Computed values

Within rev-vdW-DF2, the Al(iPrAMD)(C2H5)2 adsorbate on (110)-oriented NiAl with a mixed Al–Ni outermost layer (iPr-amd: N,N'-diisopropylacetamidinate) is found to have a change in zero-point vibrational energy (ZPVE) upon adsorption of 0 eV, a q_ads (Bader) of -0.10 e, a work function change upon adsorption at one adsorbate per 1.64 nm² of -0.22 eV and an upper end of the adsorbate's harmonic vibrational spectrum of 3022 cm⁻¹. Within r²SCAN, F interstitial at the 90° Shockley partial dislocation in cubic Si (silicon) (No. 227) (Burgers vector 1/6⟨112⟩, line along ⟨110⟩, glide plane (111), core structure: glide set, with the double-period reconstruction, one defect per 15.4 Å of line) (remark: this method missed its lab check) is found to have a defect–dislocation binding energy at EF = EV + 0.07 eV, positive for attraction of 0.85 eV and a defect–dislocation binding energy at EF = EV + 0.59 eV, positive for attraction of 1.12 eV. Within rev-vdW-DF2, one Sn atom filling a single Si vacancy in the top atomic layer of the Si-terminated (111) facet of NiSi2 (remark: this method missed its lab check on pure metals) is found to have a substitutional defect formation energy with chemical potentials from solid α-Sn and solid Si of -0.32 eV and a ΔE_seg (this site minus the equivalent site at 4.6 Å depth) of -1.50 eV. the reactant complex of the gas-phase abstraction MoH2Cp2 + OH → MoHCp2 + H2O (doublet) was studied in ωB97M-V//ωB97X-D3(BJ) (remark: not checked against measurements), where its relative enthalpy at 298 K (vs. separated reactants) equals -123.1 kJ mol⁻¹.